[rev-vdW-DF2] reaction Ni(iPr-dad)2* → Ni(CH3CH(CH3)NCHCHNC(CH3)CH3)(iPr-dad)* + H* on Ni/Si-terminated NiSi(111) precovered with 2.6 Si per nm², 1.54 nm² cell, iPr-dad: 1,4-diisopropyl-1,4-diazabutadiene (remark: this method missed its lab check on clean surfaces' barriers; DFT didn't follow the whole path; it binds differently on the clean surface): ΔEa,app (covered − clean), with gas-phase reference states = 0.07 eV
[DD-PBE0 on HSE06 geometries] beta-Ga2O3 (space group C2/m), Ag on Ga's site, charge -1, spin 1/2, on the Ga site with 6 O at a mean 2.00 Å, about C1 symmetry, nucleus: O with 3 Ga at 1.85 to 2.04 Å and 1 Ag at 2.25 Å, 2.25 Å from the atom with the most spin: isotropic part of the ¹⁷O hyperfine tensor = -38.6 MHz, ¹⁷O dipolar hyperfine coupling T (A∥ = a_iso + 2T) = -13.4 MHz, ¹⁷O nuclear quadrupole coupling e²Qq/h = -2.80 MHz, Voronoi spin population of the atom = 0.075 electrons